compound	symmetry	functional	n-type pinning energy below the G0W0 conduction band minimum [eV]
orthorhombic LaScO3	Pnma	r²SCAN for the defects, against the other code's G0W0 band edges	1.14
SrGe2O5	Cmce	r²SCAN for the defects, against the other code's G0W0 band edges	0.57